formula; symmetry; functional; result
Pd3In; Pmmn; DFT-r2SCAN; "permittivity at 633 nm (ε1) -8.2; permittivity at 633 nm (ε2) 17"
V3F10; No. 51; r2SCAN+U; "states at the Fermi level per eV per atom of its element (V 3d) 0.86; states at the Fermi level per eV per atom of its element (F 2p) 0.072"
CaAgIn5; No. 123; DFT-r2SCAN; "interband ε2 (3 eV) 9.9; interband ε2 (5 eV) 3.2"
La2ScCrS6; P21/c; DFT-r2SCAN; "bulk over shear modulus 2.03; longitudinal sound speed 5.62 km/s; transverse sound speed 3.07 km/s; mean sound speed 3.42 km/s; Debye temperature 365 K; minimum lattice thermal conductivity 0.84 W/(m K)"
LaPSe; Pnma; r2SCAN+rVV10; "gap slope with pressure 20.4 meV/GPa; computed gap slope with log volume -1.40 eV; computed least direct gap slope with log volume 0.34 eV; hydrostatic bulk modulus 68.6 GPa"
Au4InBi2Sb; No. 139; r2SCAN+rVV10; "shear modulus 16.3 GPa; Young's modulus 46.0 GPa; Poisson ratio 0.41; density 12.5 g/cm³; hydrostatic bulk modulus 85.8 GPa; universal anisotropy index 29"
Au3SnBi3; No. 148; r2SCAN+rVV10; states at Fermi level with spin-orbit coupling 0.42 per eV per atom
SrY2Au2; No. 127; DFT-r2SCAN; computed band gap with spin-orbit coupling 0.00 eV